Relaxed structures from a DFT study of these cases:
- an N dangling bond (backed by three Ga) with added F near the interface of SiO2 on the polar faces of GaN
- an N dangling bond (backed by three Ga) near the interface of SiO2 on the polar faces of GaN

They can include metastable forms and reference structures, such as a clean host or a free molecule. Learned potentials proposed many of the starting structures, and made any amorphous part.

A periodic cell (FGa79H5N75O73Si33), relaxed in HSE06:
266
Lattice="11.4786 0 0 -0.4415 11.4701 0 0.483 -0.349 25.1699" pbc="T T T"
N 8.456 7.226 0.521
N 2.317 8.833 0.454
N 4.565 11.114 0.637
N 9.384 4.203 0.709
N 3.231 5.732 0.743
N 0.124 6.487 0.729
N 5.409 8.014 0.714
N 1.884 0.458 0.848
N 6.245 4.885 0.758
N 7.72 10.368 0.839
N 10.31 1.194 0.887
N 7.192 1.938 0.907
N 1.012 3.466 0.857
N 10.705 9.515 0.925
N 4.108 2.722 0.984
Ga 4.072 9.344 1.247
Ga 8.005 5.443 1.267
Ga 1.886 7.061 1.284
Ga 10.231 7.666 1.337
Ga 7.198 8.563 1.331
Ga 1.068 10.086 1.309
Ga 6.746 0.123 1.374
Ga 3.706 0.888 1.376
Ga 8.975 2.443 1.428
Ga 11.13 4.738 1.368
Ga 5.001 6.205 1.391
Ga 0.559 1.698 1.491
Ga 5.875 3.192 1.536
Ga 2.763 3.995 1.451
Ga 9.429 10.915 1.489
N 4.085 9.315 3.241
N 6.746 0.12 3.343
N 3.668 0.888 3.348
N 11.145 4.72 3.326
N 8.053 5.496 3.261
N 4.984 6.256 3.329
N 1.893 7.042 3.266
N 10.243 7.754 3.297
N 7.187 8.538 3.286
N 1.013 10.064 3.276
N 0.577 1.673 3.414
N 8.95 2.437 3.384
N 5.862 3.19 3.448
N 2.762 3.976 3.382
N 9.416 10.842 3.411
Ga 0.124 6.508 3.931
Ga 5.411 8.049 3.934
Ga 2.341 8.812 3.941
Ga 1.901 0.372 3.969
Ga 10.284 1.17 4.023
Ga 7.188 1.898 4.007
Ga 4.079 2.678 4.011
Ga 0.995 3.467 4
Ga 9.37 4.239 3.963
Ga 6.312 4.994 3.988
Ga 3.214 5.768 3.959
Ga 8.489 7.255 3.96
Ga 10.736 9.536 3.956
Ga 7.629 10.317 3.971
Ga 4.54 11.079 3.966
N 1.888 0.373 5.921
N 7.171 1.91 5.944
N 0.992 3.454 5.931
N 9.367 4.24 5.914
N 6.301 4.997 5.933
N 3.225 5.758 5.903
N 0.125 6.513 5.895
N 8.496 7.271 5.916
N 5.421 8.045 5.904
N 2.344 8.823 5.9
N 10.742 9.551 5.904
N 7.632 10.318 5.926
N 4.541 11.084 5.929
N 10.281 1.157 5.968
N 4.072 2.688 5.959
Ga 8.935 2.447 6.536
Ga 11.143 4.721 6.537
Ga 1.905 7.032 6.513
Ga 10.265 7.784 6.542
Ga 9.409 10.814 6.546
Ga 6.752 0.124 6.567
Ga 3.646 0.886 6.556
Ga 0.59 1.665 6.567
Ga 5.855 3.21 6.556
Ga 2.745 3.988 6.559
Ga 8.049 5.5 6.598
Ga 4.981 6.266 6.577
Ga 7.182 8.544 6.576
Ga 4.107 9.306 6.576
Ga 1.01 10.075 6.579
N 1.925 7.037 8.438
N 6.761 0.13 8.523
N 3.638 0.892 8.506
N 0.603 1.659 8.522
N 8.918 2.446 8.463
N 5.841 3.22 8.502
N 2.713 4.002 8.498
N 11.137 4.705 8.478
N 4.986 6.264 8.538
N 10.259 7.79 8.494
N 7.194 8.549 8.538
N 9.431 10.802 8.494
N 8.029 5.5 8.559
N 4.123 9.307 8.55
N 1.011 10.083 8.553
Ga 10.265 1.164 9.011
Ga 0.155 6.511 9.001
Ga 7.161 1.94 9.127
Ga 4.046 2.719 9.058
Ga 9.368 4.212 9.13
Ga 2.329 8.788 9.143
Ga 4.543 11.125 9.122
Ga 1.903 0.387 9.227
Ga 0.972 3.45 9.187
Ga 6.261 4.976 9.241
Ga 3.211 5.764 9.179
Ga 8.507 7.275 9.199
Ga 5.457 8.017 9.206
Ga 10.744 9.535 9.208
Ga 7.67 10.333 9.165
N 10.23 1.177 10.886
N 3.983 2.752 10.941
N 0.218 6.514 10.865
N 7.122 1.951 11.073
N 9.352 4.2 11.066
N 3.223 5.759 11.101
N 2.37 8.795 11.089
N 7.739 10.363 11.11
N 4.531 11.145 11.104
N 0.891 3.422 11.207
N 8.505 7.265 11.174
N 5.481 8.046 11.223
N 10.787 9.48 11.247
N 1.926 0.4 11.28
N 6.213 4.95 11.252
Ga 4.125 9.335 11.467
Ga 11.099 4.838 11.601
Ga 6.797 0.155 11.69
Ga 3.743 1.042 11.726
Ga 0.43 1.566 11.698
Ga 8.918 2.409 11.656
Ga 5.715 3.113 11.718
Ga 10.344 7.589 11.666
Ga 9.536 10.903 11.671
Ga 2.711 3.991 11.784
Ga 8.015 5.444 11.769
Ga 1.889 6.994 11.779
Ga 7.267 8.616 11.881
Ga 1.093 10.028 11.918
Ga 4.909 6.262 11.957
O 10.621 6.044 13.05
O 10.964 0.336 13.171
O 4.878 2.061 13.199
H 2.72 3.92 13.313
H 1.667 6.935 13.292
O 6.65 -0.154 13.431
O 8.95 1.995 13.418
O 8.184 5.306 13.558
O 7.401 8.95 13.669
O 1.478 9.768 13.662
O 4.787 6.384 13.781
Si 9.83 0.933 14.24
Si 9.603 5.579 14.242
Si 7.077 10.368 14.389
O 8.506 11.125 14.723
Si 4.955 2.432 14.803
O 6.055 3.64 14.88
O 3.152 8.071 14.918
Si 2.385 9.491 14.948
O 10.147 4.252 14.956
O 3.553 10.629 14.959
Si 3.925 6.667 15.116
O 3.508 2.916 15.331
O 2.812 5.48 15.306
O 9.619 6.822 15.277
O 10.585 1.683 15.454
O 5.425 1.2 15.721
O 0.98 3.497 15.676
O 6.112 10.253 15.697
Si 10.893 3.205 15.928
Si 2.488 4.023 15.924
O 7.367 5.84 16.034
Si 4.744 11.083 15.964
Si 6.776 4.314 16.168
O 1.53 9.57 16.302
Si 8.518 6.939 16.441
O 4.78 6.769 16.53
O 7.905 3.299 16.703
O 8.192 8.516 16.664
O 10.499 9.866 16.85
O 5.625 4.437 17.305
O 10.35 3.349 17.463
O 2.613 4.125 17.506
Si 0.489 9.584 17.506
Si 9.025 9.648 17.49
O 4.249 10.82 17.476
O 8.114 10.97 17.677
Si 5.268 5.928 17.852
O 9.111 6.46 17.865
Si 8.823 3.203 18.042
O 0.516 8.154 18.287
O 0.904 10.781 18.532
O 6.599 6.421 18.684
O 8.58 1.818 18.815
Si 2.741 4.866 18.915
O 4.059 5.815 18.911
Si 4.891 -0.173 19.007
Si 8.02 0.317 18.985
O 9.385 9.207 19.01
O 6.432 0.275 19.142
O 8.359 4.357 19.09
Si 8.132 5.963 19.059
O 1.454 5.797 19.21
O 4.006 1.161 19.276
Si 0.985 7.299 19.586
O 2.901 3.649 19.944
O 4.041 10.044 19.972
Si 1.206 -0.15 20.06
O 2.267 8.053 20.208
O 1.656 1.39 20.271
Si 3.131 2.095 20.278
O 8.164 11.092 20.332
O 8.599 6.615 20.45
Si 9.439 10.111 20.362
O 10.711 11.092 20.493
O 11.225 7.145 20.642
Si 2.892 9.37 20.908
O 1.706 10.459 21.043
Si 9.762 7.368 21.29
O 9.465 8.949 21.466
O 3.957 2.202 21.659
O 5.308 0.045 22.354
O 3.315 8.917 22.409
Si 4.819 1.496 22.807
O 9.64 6.779 22.818
O 1.317 7.544 23.411
O 4.956 4.526 23.501
O 11.056 4.636 23.546
O 5.695 8.958 23.454
O 6.031 2.262 23.567
O 9.8 2.278 23.612
O 2.346 4.951 23.629
O 1.126 1.125 23.722
O 8.366 4.44 23.654
O 6.973 6.58 23.679
Si 2.397 8.654 23.744
O 9.762 10.779 23.689
O 4.249 6.922 23.84
O 8.276 8.667 23.827
Ga 5.519 10.694 23.807
O 7.68 -0.226 23.888
Ga 0.807 5.884 23.934
Si 8.525 7.09 23.943
O 1.794 10.171 23.873
O 3.692 1.08 23.966
Ga 6.614 4.011 23.97
Ga 10.85 0.918 24.072
Si 9.798 3.805 24.052
Si 3.786 5.373 24.117
Si 5.726 7.555 24.116
Si 8.388 10.208 24.225
Si 2.338 0.256 24.254
F 11.053 8.955 24.692
H 1.522 3.079 25.005
H 7.636 1.548 25.052
H 4.663 2.382 25.14

A periodic cell (FGa79H5N75O73Si33, charge -1, net moment 1 μB), relaxed in HSE06:
266
Lattice="11.4786 0 0 -0.4415 11.4701 0 0.483 -0.349 25.1699" pbc="T T T"
N 2.351 8.854 0.478
N 8.387 7.193 0.64
N 4.618 11.13 0.642
N 9.395 4.199 0.731
N 6.242 4.874 0.79
N 3.252 5.745 0.756
N 0.165 6.485 0.77
N 5.417 8.026 0.761
N 1.918 0.468 0.873
N 7.215 1.935 0.936
N 1.027 3.473 0.879
N 7.734 10.352 0.897
N 10.334 1.212 0.95
N 4.118 2.724 0.989
N 10.748 9.579 1.103
Ga 10.229 7.724 1.158
Ga 4.103 9.36 1.249
Ga 8.001 5.434 1.299
Ga 1.91 7.073 1.297
Ga 1.087 10.098 1.327
Ga 6.779 0.12 1.414
Ga 3.742 0.89 1.376
Ga 11.14 4.753 1.383
Ga 5.018 6.216 1.406
Ga 7.198 8.542 1.38
Ga 0.59 1.709 1.52
Ga 8.994 2.455 1.46
Ga 2.78 4.009 1.452
Ga 9.455 10.921 1.524
Ga 5.885 3.186 1.55
N 11.157 4.73 3.347
N 8.062 5.493 3.299
N 1.916 7.057 3.284
N 10.26 7.78 3.267
N 7.193 8.551 3.336
N 4.105 9.331 3.26
N 1.048 10.082 3.314
N 6.761 0.131 3.378
N 3.69 0.9 3.36
N 0.598 1.685 3.445
N 8.961 2.449 3.418
N 2.778 3.986 3.391
N 4.997 6.264 3.353
N 5.874 3.196 3.468
N 9.419 10.866 3.461
Ga 0.124 6.54 3.902
Ga 8.523 7.269 3.941
Ga 5.422 8.059 3.95
Ga 10.75 9.541 3.936
Ga 1.924 0.384 3.982
Ga 10.3 1.183 4.04
Ga 7.2 1.909 4.025
Ga 4.09 2.687 4.017
Ga 1.01 3.484 4.007
Ga 9.384 4.251 3.98
Ga 6.323 5.002 4.001
Ga 3.226 5.779 3.964
Ga 2.364 8.825 3.952
Ga 7.643 10.325 3.996
Ga 4.554 11.088 3.98
N 1.901 0.386 5.94
N 1.003 3.466 5.942
N 9.377 4.248 5.935
N 3.233 5.766 5.914
N 0.133 6.526 5.892
N 8.508 7.28 5.919
N 5.427 8.054 5.926
N 2.357 8.833 5.918
N 10.754 9.563 5.91
N 4.551 11.094 5.95
N 10.293 1.17 5.991
N 7.179 1.919 5.965
N 4.081 2.696 5.971
N 6.307 5.004 5.952
N 7.639 10.328 5.955
Ga 8.944 2.456 6.543
Ga 11.155 4.738 6.53
Ga 1.909 7.042 6.508
Ga 10.275 7.796 6.532
Ga 9.423 10.821 6.547
Ga 6.761 0.132 6.58
Ga 3.656 0.896 6.564
Ga 0.601 1.677 6.571
Ga 5.862 3.219 6.561
Ga 2.755 3.998 6.56
Ga 8.058 5.515 6.594
Ga 4.986 6.274 6.58
Ga 7.194 8.548 6.577
Ga 4.116 9.315 6.587
Ga 1.017 10.083 6.577
N 1.929 7.047 8.44
N 6.764 0.137 8.539
N 3.643 0.9 8.518
N 0.608 1.667 8.531
N 8.92 2.45 8.472
N 5.844 3.226 8.511
N 2.719 4.01 8.502
N 11.143 4.714 8.477
N 4.987 6.272 8.546
N 10.261 7.799 8.495
N 7.198 8.556 8.547
N 9.435 10.809 8.504
N 8.031 5.509 8.563
N 4.126 9.315 8.567
N 1.016 10.092 8.56
Ga 10.269 1.171 9.011
Ga 0.157 6.521 8.988
Ga 7.164 1.948 9.13
Ga 4.049 2.728 9.059
Ga 9.373 4.218 9.115
Ga 2.33 8.795 9.145
Ga 4.546 11.133 9.128
Ga 1.907 0.394 9.227
Ga 0.977 3.459 9.179
Ga 6.262 4.983 9.233
Ga 3.211 5.772 9.173
Ga 8.512 7.283 9.195
Ga 5.462 8.024 9.206
Ga 10.746 9.543 9.203
Ga 7.675 10.339 9.168
N 10.228 1.183 10.89
N 3.98 2.759 10.942
N 0.216 6.522 10.853
N 9.354 4.201 11.049
N 7.118 1.957 11.081
N 3.215 5.766 11.096
N 2.367 8.803 11.099
N 7.737 10.368 11.12
N 4.528 11.15 11.111
N 0.894 3.428 11.202
N 6.206 4.954 11.246
N 8.503 7.269 11.18
N 5.479 8.05 11.227
N 10.784 9.486 11.247
N 1.924 0.407 11.284
Ga 4.124 9.339 11.464
Ga 11.1 4.839 11.577
Ga 6.793 0.16 11.692
Ga 3.739 1.048 11.734
Ga 0.43 1.575 11.689
Ga 8.917 2.418 11.652
Ga 5.71 3.118 11.712
Ga 8.014 5.44 11.742
Ga 10.345 7.595 11.653
Ga 9.535 10.909 11.671
Ga 2.71 3.998 11.779
Ga 1.882 6.998 11.772
Ga 4.902 6.266 11.942
Ga 7.264 8.62 11.882
Ga 1.085 10.037 11.916
O 10.627 6.021 13.029
O 10.953 0.339 13.177
O 4.834 2.033 13.194
H 2.717 3.927 13.309
H 1.636 6.932 13.28
O 6.642 -0.136 13.436
O 8.943 2.005 13.417
O 8.19 5.228 13.522
O 7.367 8.953 13.677
O 1.424 9.804 13.674
O 4.743 6.368 13.764
Si 9.816 0.937 14.237
Si 9.593 5.568 14.205
Si 7.059 10.377 14.391
O 8.492 11.127 14.72
Si 4.921 2.424 14.79
O 6.03 3.627 14.812
O 3.096 8.074 14.852
Si 2.355 9.506 14.935
O 3.542 10.626 14.938
O 10.147 4.288 14.989
Si 3.86 6.671 15.078
O 9.547 6.875 15.156
O 3.486 2.925 15.334
O 2.757 5.48 15.294
O 10.554 1.691 15.459
O 5.393 1.204 15.724
O 0.959 3.474 15.69
O 6.093 10.265 15.701
Si 10.867 3.208 15.939
Si 2.458 4.024 15.93
O 7.28 5.895 15.907
Si 4.718 11.084 15.96
Si 6.733 4.356 16.081
Si 8.457 6.966 16.33
O 1.547 9.578 16.316
O 4.697 6.811 16.491
O 8.184 8.538 16.641
O 7.877 3.375 16.651
O 10.516 9.849 16.819
O 5.561 4.465 17.199
O 10.309 3.345 17.467
O 2.575 4.134 17.513
Si 0.493 9.576 17.514
Si 9.039 9.659 17.464
O 4.206 10.811 17.464
O 8.134 10.987 17.643
O 9.072 6.383 17.698
Si 5.207 5.946 17.779
Si 8.765 3.232 18.009
O 0.54 8.145 18.287
O 6.556 6.45 18.544
O 0.884 10.776 18.545
O 8.491 1.842 18.759
Si 8.006 0.317 18.948
Si 2.731 4.863 18.929
O 4.042 5.819 18.881
Si 8.08 5.986 18.921
Si 4.871 -0.198 19.001
O 9.417 9.244 18.984
O 6.422 0.215 19.104
O 8.297 4.383 19.057
O 4.015 1.151 19.278
O 1.451 5.794 19.25
Si 0.956 7.295 19.615
O 2.94 3.643 19.946
O 4.012 10.025 19.965
Si 1.201 -0.139 20.072
O 8.517 6.789 20.206
O 1.662 1.402 20.259
Si 3.148 2.085 20.291
O 2.218 8.055 20.276
O 8.173 11.12 20.294
Si 9.441 10.126 20.352
O 10.708 11.112 20.514
O 11.151 7.136 20.599
Si 2.877 9.376 20.944
O 1.706 10.486 21.06
Si 9.653 7.364 21.195
O 9.447 8.961 21.448
O 3.967 2.159 21.675
O 5.426 0.054 22.346
O 3.338 8.986 22.445
O 9.304 6.585 22.546
Si 4.858 1.469 22.823
O 1.403 7.545 23.424
O 4.94 4.502 23.507
O 5.722 8.957 23.502
O 9.914 2.244 23.623
O 6.026 2.26 23.612
O 11.02 4.695 23.58
O 8.359 4.29 23.658
O 2.346 4.989 23.653
O 1.168 1.137 23.751
O 7.073 6.567 23.803
Si 2.431 8.675 23.785
O 8.272 8.669 23.831
Ga 5.653 10.705 23.8
O 7.834 -0.228 23.869
O 4.328 6.921 23.855
O 1.728 10.151 23.921
O 9.956 10.635 23.934
O 3.738 0.991 23.959
Ga 6.608 4.04 23.996
Ga 0.792 5.929 23.975
Si 8.727 7.128 23.973
Ga 10.907 0.873 24.146
Si 9.816 3.772 24.068
Si 3.799 5.395 24.123
Si 5.822 7.541 24.152
Si 2.357 0.236 24.281
F 10.475 7.594 24.257
Si 8.478 10.166 24.3
H 1.53 3.084 25.027
H 7.664 1.554 25.082
H 4.699 2.393 25.144

A periodic cell (FGa79H5N75O73Si33, charge -2), relaxed in HSE06:
266
Lattice="11.4786 0 0 -0.4415 11.4701 0 0.483 -0.349 25.1699" pbc="T T T"
N 2.354 8.861 0.48
N 8.4 7.208 0.647
N 9.399 4.206 0.742
N 4.611 11.136 0.659
N 6.248 4.883 0.804
N 3.25 5.751 0.777
N 0.161 6.5 0.788
N 5.418 8.033 0.777
N 1.92 0.473 0.877
N 10.332 1.211 0.947
N 7.216 1.941 0.943
N 1.026 3.48 0.894
N 7.734 10.362 0.887
N 4.121 2.73 1.012
Ga 10.252 7.795 1.183
N 10.749 9.577 1.23
Ga 8.013 5.454 1.307
Ga 1.903 7.088 1.308
Ga 4.093 9.365 1.262
Ga 1.027 10.087 1.327
Ga 6.787 0.122 1.415
Ga 3.733 0.892 1.396
Ga 11.142 4.77 1.395
Ga 5.02 6.223 1.418
Ga 7.213 8.552 1.381
Ga 0.586 1.705 1.523
Ga 9.001 2.453 1.463
Ga 2.778 4.014 1.467
Ga 9.493 10.886 1.506
Ga 5.891 3.192 1.559
N 8.057 5.489 3.31
N 1.919 7.059 3.301
N 10.25 7.719 3.321
N 7.2 8.552 3.344
N 4.119 9.329 3.273
N 1.108 10.1 3.346
N 6.757 0.135 3.384
N 3.697 0.91 3.377
N 8.962 2.456 3.424
N 2.78 3.988 3.408
N 11.163 4.721 3.361
N 5 6.265 3.367
N 0.601 1.683 3.452
N 5.877 3.197 3.479
N 9.392 10.893 3.476
Ga 10.758 9.538 3.755
Ga 0.127 6.531 3.922
Ga 1.931 0.384 3.993
Ga 10.298 1.181 4.04
Ga 7.206 1.908 4.025
Ga 4.096 2.691 4.023
Ga 1.011 3.477 4.011
Ga 9.386 4.255 3.981
Ga 6.325 5.002 4.006
Ga 3.227 5.784 3.97
Ga 8.522 7.262 3.957
Ga 5.433 8.062 3.951
Ga 2.374 8.829 3.966
Ga 7.648 10.33 3.997
Ga 4.556 11.09 3.983
N 9.379 4.249 5.944
N 3.239 5.764 5.925
N 0.144 6.518 5.916
N 8.502 7.277 5.94
N 5.431 8.053 5.936
N 2.368 8.827 5.938
N 10.758 9.563 5.864
N 1.907 0.393 5.956
N 10.297 1.176 6.001
N 7.182 1.919 5.971
N 4.086 2.697 5.982
N 1.008 3.465 5.952
N 6.309 5.003 5.962
N 7.636 10.327 5.966
N 4.554 11.094 5.96
Ga 8.948 2.455 6.541
Ga 11.157 4.736 6.533
Ga 1.915 7.04 6.514
Ga 10.282 7.813 6.499
Ga 1.004 10.077 6.544
Ga 9.438 10.81 6.512
Ga 6.766 0.131 6.579
Ga 3.659 0.895 6.566
Ga 0.603 1.676 6.571
Ga 5.866 3.218 6.562
Ga 2.758 3.998 6.56
Ga 8.061 5.515 6.598
Ga 4.991 6.275 6.58
Ga 7.196 8.55 6.579
Ga 4.12 9.314 6.59
N 1.934 7.044 8.45
N 6.767 0.138 8.545
N 3.648 0.9 8.525
N 0.609 1.667 8.539
N 8.921 2.449 8.476
N 5.847 3.225 8.517
N 2.722 4.009 8.507
N 11.145 4.711 8.485
N 10.263 7.8 8.487
N 9.437 10.808 8.493
N 8.033 5.506 8.573
N 4.99 6.271 8.553
N 7.198 8.556 8.556
N 4.131 9.314 8.578
N 1.017 10.09 8.552
Ga 10.269 1.165 9.001
Ga 0.156 6.524 8.978
Ga 7.167 1.947 9.128
Ga 4.051 2.727 9.057
Ga 9.375 4.215 9.113
Ga 2.329 8.798 9.136
Ga 4.55 11.133 9.125
Ga 1.908 0.388 9.212
Ga 0.98 3.459 9.175
Ga 6.265 4.982 9.232
Ga 3.213 5.771 9.174
Ga 8.518 7.284 9.185
Ga 5.465 8.023 9.205
Ga 10.748 9.544 9.182
Ga 7.681 10.34 9.158
N 0.215 6.521 10.849
N 10.23 1.181 10.886
N 3.982 2.758 10.943
N 9.356 4.197 11.05
N 7.12 1.955 11.083
N 3.217 5.764 11.1
N 2.366 8.802 11.097
N 7.739 10.367 11.118
N 4.53 11.148 11.113
N 0.898 3.428 11.202
N 8.506 7.267 11.181
N 5.481 8.047 11.232
N 10.786 9.486 11.24
N 1.925 0.405 11.283
N 6.208 4.952 11.25
Ga 4.124 9.337 11.452
Ga 8.92 2.414 11.649
Ga 11.102 4.838 11.57
Ga 10.347 7.6 11.636
Ga 6.794 0.157 11.687
Ga 3.738 1.044 11.724
Ga 0.435 1.577 11.67
Ga 5.712 3.116 11.707
Ga 8.017 5.438 11.736
Ga 9.537 10.906 11.663
Ga 2.712 3.996 11.778
Ga 1.881 6.999 11.765
Ga 4.904 6.264 11.94
Ga 7.266 8.619 11.877
Ga 1.084 10.036 11.909
O 10.636 6.008 13.03
O 10.944 0.326 13.178
O 4.832 2.025 13.194
H 2.718 3.924 13.308
H 1.635 6.932 13.274
O 6.644 -0.132 13.435
O 8.944 2.004 13.417
O 8.193 5.217 13.519
O 7.365 8.953 13.675
O 1.416 9.803 13.672
O 4.74 6.361 13.767
Si 9.813 0.931 14.233
Si 9.596 5.563 14.197
Si 7.057 10.377 14.388
O 8.486 11.128 14.729
Si 4.919 2.418 14.785
O 6.028 3.621 14.805
O 3.092 8.073 14.848
Si 2.349 9.504 14.929
O 3.535 10.625 14.935
O 10.143 4.292 15.002
Si 3.852 6.669 15.073
O 9.537 6.879 15.138
O 3.485 2.923 15.332
O 2.747 5.478 15.291
O 10.55 1.686 15.457
O 5.388 1.201 15.725
O 0.955 3.467 15.688
O 6.087 10.261 15.696
Si 10.863 3.203 15.939
Si 2.453 4.02 15.924
O 7.262 5.903 15.889
Si 4.713 11.08 15.957
Si 6.727 4.361 16.069
Si 8.447 6.966 16.312
O 1.544 9.571 16.313
O 4.683 6.81 16.491
O 7.875 3.388 16.646
O 8.182 8.536 16.641
O 10.514 9.846 16.808
O 5.552 4.463 17.186
O 10.305 3.335 17.469
O 2.572 4.13 17.506
Si 0.489 9.57 17.511
Si 9.039 9.66 17.459
O 4.202 10.801 17.459
O 8.131 10.988 17.634
O 9.063 6.361 17.67
Si 5.197 5.94 17.773
Si 8.758 3.234 18.005
O 0.53 8.135 18.278
O 6.548 6.444 18.529
O 0.881 10.77 18.54
O 8.473 1.842 18.747
Si 8.002 0.313 18.942
Si 2.722 4.854 18.926
O 4.036 5.809 18.878
Si 8.075 5.985 18.904
Si 4.867 -0.211 18.999
O 9.423 9.256 18.977
O 6.42 0.2 19.098
O 8.293 4.383 19.056
O 1.439 5.783 19.239
O 4.016 1.142 19.267
Si 0.946 7.287 19.609
O 2.932 3.631 19.935
O 4.011 10.011 19.958
Si 1.207 -0.151 20.074
O 8.515 6.818 20.163
O 1.675 1.387 20.264
Si 3.158 2.076 20.292
O 2.218 8.04 20.253
O 8.175 11.124 20.287
Si 9.444 10.131 20.352
O 10.71 11.118 20.505
O 11.141 7.128 20.591
Si 2.881 9.352 20.943
O 1.705 10.458 21.048
Si 9.638 7.361 21.186
O 9.45 8.96 21.437
O 3.997 2.166 21.657
O 5.38 0.045 22.382
O 3.355 8.94 22.425
O 9.239 6.57 22.507
Si 4.863 1.488 22.837
O 1.402 7.573 23.428
O 4.92 4.483 23.541
O 5.727 8.954 23.513
O 6.058 2.271 23.588
O 9.924 2.262 23.624
O 11.02 4.711 23.582
O 1.167 1.135 23.748
O 8.363 4.303 23.674
O 2.333 5.019 23.669
O 7.071 6.564 23.821
Si 2.45 8.684 23.793
O 8.297 8.664 23.828
Ga 5.631 10.699 23.831
O 9.914 10.675 23.844
O 7.806 -0.234 23.871
O 4.338 6.914 23.866
O 1.824 10.191 23.88
O 3.727 1.079 23.976
Ga 6.609 4.054 24.013
Ga 0.772 5.967 24
Si 8.739 7.118 23.974
Si 9.823 3.785 24.08
Si 3.788 5.399 24.147
Ga 10.905 0.878 24.151
Si 5.825 7.541 24.172
F 10.474 7.494 24.197
Si 2.372 0.265 24.292
Si 8.473 10.171 24.288
H 1.53 3.096 25.042
H 7.664 1.561 25.088
H 4.678 2.396 25.167
